Computed values

* FeNi$_{8}$ (C2/m): DFT (r2SCAN) largest atomic moment 3.10 μB, magnetisation 1.05 T, size of the spin polarisation at Fermi level 65 %, lead of parallel spins over the best other order 40 meV per magnetic atom